Simulation summary

Calculations on Mo₅S₆Se₄ (Cm) with r²SCAN+D3(BJ) yield an average volume per atom of 19 Å³/atom.